- Gd2Ta3CN4 in No. 194: r2SCAN volume 12.1 Å³/atom